{"compound": "gaseous Ru(CO)4(CNMe)⁻", "system": "doublet, in loosely held pieces, anion of: tetracarbonyl(methyl isocyanide)ruthenium", "method": "ωB97X-D3(BJ)", "Ru Hirshfeld charge [e]": 0.07, "Hirshfeld spin population ρ_spin(Ru)": 0.34}
{"compound": "gaseous Ru(Me-amd)(CO)", "system": "name: carbonyl(N,N'-dimethylacetamidinato)ruthenium", "method": "ωB97X-D3(BJ)", "Ru Hirshfeld charge [e]": 0.34, "Hirshfeld charge on the N,N'-dimethylacetamidinato ligand [e]": -0.14, "total Hirshfeld charge of the carbon monoxide ligand [e]": -0.19, "Hirshfeld spin population ρ_spin(Ru)": 1.00, "Hirshfeld spin population on the N,N'-dimethylacetamidinato ligand": 0.02, "integrated spin density on the CO ligand (Hirshfeld partitioning)": -0.02}
{"compound": "gaseous RuO2Br2⁺", "system": "doublet, cation of: dibromodioxoruthenium", "method": "ωB97X-D3(BJ)", "Ru Hirshfeld charge [e]": 0.88, "Hirshfeld charge per O atom [e]": -0.11, "Hirshfeld charge per Br atom [e]": 0.17, "Hirshfeld spin population ρ_spin(Ru)": 0.48, "integrated spin density on each O atom (Hirshfeld partitioning)": 0.07, "integrated spin density on each Br atom (Hirshfeld partitioning)": 0.19}
{"compound": "gaseous RuMeF3⁺", "system": "doublet, rearranged, cation of: trifluoro(methyl)ruthenium", "method": "ωB97X-D3(BJ)", "remark": "a ground state's spin is unsure; lacks the spin-orbit correction", "Ru Hirshfeld charge [e]": 1.00, "Hirshfeld q_min(F) [e]": -0.17, "most positive F net atomic charge by Hirshfeld partitioning [e]": -0.03, "Hirshfeld spin population ρ_spin(Ru)": 0.76, "minimum F atomic spin population (Hirshfeld)": 0.02, "maximum Hirshfeld net spin (α − β) at any one fluorine centre": 0.13}
{"compound": "gaseous Ru(N2)⁺", "system": "quartet, cation of: (dinitrogen)ruthenium", "method": "ωB97X-D3(BJ)", "Ru Hirshfeld charge [e]": 0.83, "Hirshfeld charge on the dinitrogen ligand [e]": 0.17, "Hirshfeld spin population ρ_spin(Ru)": 2.96, "Hirshfeld spin population on the dinitrogen ligand": 0.04}
{"compound": "gaseous Ru(PH3)⁻", "system": "doublet, anion of: (phosphine)ruthenium", "method": "ωB97X-D3(BJ)", "remark": "a ground state's spin is unsure", "Ru Hirshfeld charge [e]": -0.72, "net charge on coordinated phosphine from Hirshfeld population analysis [e]": -0.28, "Hirshfeld spin population ρ_spin(Ru)": 0.99, "Hirshfeld fragment spin of the phosphane ligand": 0.01}
{"compound": "gaseous RuH(PF3)2⁺", "system": "singlet, cation of: hydridobis(trifluorophosphine)ruthenium", "method": "ωB97X-D3(BJ)", "Ru Hirshfeld charge [e]": 0.46, "H Hirshfeld charge [e]": -0.02, "Hirshfeld charge on each trifluorophosphine ligand [e]": 0.28}
{"compound": "gaseous RuF(CO)4⁻", "system": "singlet, anion of: tetracarbonylfluororuthenium", "method": "ωB97X-D3(BJ)", "Ru Hirshfeld charge [e]": 0.18, "F Hirshfeld charge [e]": -0.44, "algebraically smallest Hirshfeld charge of an individual carbon monoxide ligand [e]": -0.19, "most positive Hirshfeld fragment charge of any coordinated CO [e]": -0.18}
{"compound": "gaseous RuCl3(NH2)", "system": "name: amidotrichlororuthenium", "method": "ωB97X-D3(BJ)", "Ru Hirshfeld charge [e]": 0.54, "Hirshfeld q_min(Cl) [e]": -0.22, "most positive Cl net atomic charge by Hirshfeld partitioning [e]": -0.18, "net Hirshfeld charge on the amido (NH2) group [e]": 0.05}
{"compound": "gaseous RuF5⁺", "system": "triplet, cation of: ruthenium pentafluoride", "method": "ωB97X-D3(BJ)", "Ru Hirshfeld charge [e]": 1.24, "Hirshfeld q_min(F) [e]": -0.11, "most positive F net atomic charge by Hirshfeld partitioning [e]": -0.01, "Hirshfeld spin population ρ_spin(Ru)": 1.27, "minimum F atomic spin population (Hirshfeld)": 0.04, "maximum Hirshfeld net spin (α − β) at any one fluorine centre": 0.30}
{"compound": "gaseous Ru(CO)(PH3)", "system": "name: carbonyl(phosphine)ruthenium", "method": "ωB97X-D3(BJ)", "remark": "a ground state's spin is unsure", "Ru Hirshfeld charge [e]": 0.05, "total Hirshfeld charge of the carbon monoxide ligand [e]": -0.17, "net charge on coordinated phosphine from Hirshfeld population analysis [e]": 0.12, "Hirshfeld spin population ρ_spin(Ru)": 1.94, "integrated spin density on the CO ligand (Hirshfeld partitioning)": 0.01, "Hirshfeld fragment spin of the phosphane ligand": 0.05}
{"compound": "gaseous RuO2(OH)⁺", "system": "singlet, cation of: hydroxodioxoruthenium", "method": "ωB97X-D3(BJ)", "Ru Hirshfeld charge [e]": 1.11, "Hirshfeld charge of each terminal oxygen attached directly to the central ruthenium [e]": -0.09, "Hirshfeld charge on the OH ligand [e]": 0.07}
{"compound": "gaseous RuBr2(CO)3", "system": "name: dibromotricarbonylruthenium", "method": "ωB97X-D3(BJ)", "Ru Hirshfeld charge [e]": 0.36, "Hirshfeld charge per Br atom [e]": -0.26, "algebraically smallest Hirshfeld charge of an individual carbon monoxide ligand [e]": 0.04, "most positive Hirshfeld fragment charge of any coordinated CO [e]": 0.06}
{"compound": "gaseous Ru(dmae)2⁻", "system": "doublet, anion of: bis(2-dimethylaminoethoxo)ruthenium", "method": "ωB97X-D3(BJ)", "Ru Hirshfeld charge [e]": 0.06, "Hirshfeld charge on each 2-dimethylaminoethoxo ligand [e]": -0.53, "Hirshfeld spin population ρ_spin(Ru)": 0.90, "Hirshfeld spin population on each 2-dimethylaminoethoxo ligand": 0.05}
{"compound": "gaseous RuCpH(CO)2⁺", "system": "doublet, cation of: dicarbonyl(cyclopentadienyl)hydridoruthenium", "method": "ωB97X-D3(BJ)", "Ru Hirshfeld charge [e]": 0.41, "charge on the Cp moiety from Hirshfeld population analysis [e]": 0.37, "Hirshfeld partial charge on the terminal hydrogen bound to the central ruthenium [e]": -0.01, "Hirshfeld charge per carbonyl ligand [e]": 0.11, "Hirshfeld spin population ρ_spin(Ru)": 0.62, "Cp spin population (Hirshfeld)": 0.21}
{"compound": "gaseous RuCl(NH2)", "system": "name: amidochlororuthenium", "method": "ωB97X-D3(BJ)", "Ru Hirshfeld charge [e]": 0.51, "Cl Hirshfeld charge [e]": -0.33, "net Hirshfeld charge on the amido (NH2) group [e]": -0.18, "Hirshfeld spin population ρ_spin(Ru)": 3.44, "Hirshfeld spin population ρ_spin(Cl)": 0.21, "Hirshfeld spin population of the amido group": 0.35}
{"compound": "gaseous Ru(C2H4)(CO)4", "system": "name: tetracarbonyl(ethylene)ruthenium", "method": "ωB97X-D3(BJ)", "Ru Hirshfeld charge [e]": 0.23, "stockholder (Hirshfeld) charge on the coordinated ethene [e]": -0.16, "algebraically smallest Hirshfeld charge of an individual carbon monoxide ligand [e]": -0.06, "most positive Hirshfeld fragment charge of any coordinated CO [e]": 0.02}
{"compound": "gaseous Ru(acac)3", "system": "name: tris(acetylacetonato)ruthenium", "method": "ωB97X-D3(BJ)", "Ru Hirshfeld charge [e]": 0.57, "least positive Hirshfeld charge on one acetylacetonato ligand [e]": -0.20, "most positive Hirshfeld charge on one acetylacetonato ligand [e]": -0.18, "Hirshfeld spin population ρ_spin(Ru)": 0.82, "lowest Hirshfeld spin population on one acetylacetonato ligand": 0.04, "highest Hirshfeld spin population on one acetylacetonato ligand": 0.07}